Simulation summary

formula & case & theory & remark & result \\
\hline
amorphous In-Ga-Zn-O (In:Ga:Zn = 1:4:1) & O atom (neighbours Ga at 1.79 Å (which has 4 O), Ga at 1.88 Å (5 O), Ga at 2.21 Å (5 O); 3.57 Å from the defect) at an O vacancy (charge +2; the missing O was bonded to 1 In, 2 Ga and 1 Zn; nearest metals In at 2.4 Å, Ga at 2.5 Å, Zn at 2.7 Å, Ga at 2.8 Å and Zn at 3.2 Å) & r2SCAN ΔSCF & not checked against measurements; a learned potential made the glass; includes a lasting rearrangement of the glass; without the cell's charged background, about 0.2 eV higher per unit of positive charge & core-electron binding energy shift ΔCEBE of O 1s from the O mean in the defect-free film -0.43 eV \\
single-layer WS2 with an amorphous HfO2 overlayer & O atom (bonded to 1 O at 1.44 Å and 1 Hf at 2.02 Å with an angle of 107°; 0.0 Å from the defect's centre; 2.5 Å into the amorphous HfO2 from the interface) at an O dangling bond (backed by one Hf) (charge +1; 2.5 Å into the amorphous HfO2 from the interface) in a stack & r2SCAN ΔSCF on HSE06+D3(BJ) geometries & atoms' shifts narrowly missed their lab check; one small model of the interface; atoms move off their sites & oxygen 1s binding energy minus its average over the interior of the amorphous HfO2 lacking the defect 1.72 eV \\
a-InGaO (In:Ga = 3:1) & O atom (of a hydroxyl; neighbours In at 2.25 Å (which has 5 O), In at 2.28 Å (6 O), In at 2.36 Å (7 O); H at 1.013 Å; 1.01 Å from the defect) at interstitial H (charge -1; as a hydroxyl; nearest metals In at 2.5 Å, In at 2.5 Å, In at 2.6 Å, In at 2.8 Å and In at 3.2 Å) & HSE06 ΔSCF on r2SCAN geometries & a learned potential made the glass; metals trap two of the electrons, and in HSE06 such forms are almost never as stable as charge +1; includes a lasting rearrangement of the glass; without the cell's charged background, about 0.2 eV higher per unit of positive charge & core-electron binding energy shift ΔCEBE of O 1s from the O mean in the defect-free film 0.49 eV \\
amorphous SiO2 on β-Ga2O3(001) & mean line of the regular O atoms inside the amorphous SiO2 in a stack & r2SCAN ΔSCF on HSE06 geometries & one small model of the interface; includes this model's interface dipole & O 1s XPS chemical shift from the mean line in the interior of the β-Ga2O3 layer 0.89 eV \\
amorphous Al2O3 on amorphous SiO2 & O atom (bonded to 1 H at 1.00 Å and 2 Al at 1.85 to 1.92 Å; bonded to the added H; 2.6 Å into the amorphous Al2O3 from the interface) at an O vacancy with added 2 H (charge +2; 1.8 Å into the amorphous Al2O3 from the interface) in a stack & r2SCAN ΔSCF on HSE06 geometries & atoms' shifts narrowly missed their lab check; one small model of the interface; includes a wider rearrangement of the stack & defect-induced shift in the O 1s binding energy of the same atom 2.59 eV \\
Si4O5N2 film on the Si(001) substrate & O atom (bonded to 2 Si at 1.62 to 1.68 Å with an angle of 129°; 2.1 Å from the defect's centre; 5.3 Å into the amorphous Si4O5N2 from the other interface) at a Si dangling bond (backed by two N and one O) with added Cl (charge 0; 4.2 Å into the amorphous Si4O5N2 from the interface) in a stack & PBEsol ΔSCF on HSE06 geometries & atoms' shifts narrowly missed their lab check; one small model of the interface & oxygen 1s binding energy minus its average over the interior of the amorphous Si4O5N2 lacking the defect 0.46 eV; initial-state contribution to the O 1s core-level shift relative to the mean line position inside defect-free amorphous Si4O5N2 0.62 eV; screening contribution to the O 1s binding-energy shift with respect to the average inside the a-Si4O5N2 without the defect -0.16 eV \\
α-cristobalite SiO2(101) with 4.9 single silanols per nm² & O atom (in C9H17N2O3Ti; bonded to C and O) of the adsorbed product of the step O-Ti(C5H5)(NMe2)2* + O3 → O-Ti(NMe2)2(C5H5O3)* (earlier: TiCp(NMe2)3 binds at O-H and loses NMe2 as HNMe2), coverage 0.61 per nm² & PBEsol ΔSCF on r2SCAN+rVV10 geometries & not checked against measurements; the product may have lower forms; less sure, as electrons probably drifted into a level that the hole pulls down & O 1s core-level shift with respect to O bound to another O in gaseous O3 -2.60 eV \\
a-InZnO (In:Zn = 5:1) & O atom (of those within 4 Å) whose 1s level changes most at interstitial H (charge -1) & r2SCAN ΔSCF & not checked against measurements; a learned potential made the glass; without the cell's charged background, about 0.2 eV higher per unit of positive charge; some sites aren't minima in HSE06; some sites include a lasting rearrangement of the glass; most sites probably have a lower form & ΔEB(O 1s) relative to the O average in the defect-free film (mean of 30 sites) -0.28 eV; minimum ΔEB(O 1s) over 30 sites, referenced to the mean for O in the defect-free film -0.99 eV; O 1s core-level shift (CLS) from the mean O 1s BE of the defect-free film, maximum across 30 sites 0.41 eV; average O 1s chemical shift for oxygen bonded to 3 In (11 sites, relative to the mean oxygen binding energy in the defect-free film) -0.51 eV; average O 1s BE shift for the 9 sites with 3 In and 1 Zn nearest neighbors (vs. the O mean in the defect-free film) -0.12 eV; average O 1s chemical shift for oxygen bonded to 4 In (7 sites, relative to the mean oxygen binding energy in the defect-free film) -0.13 eV \\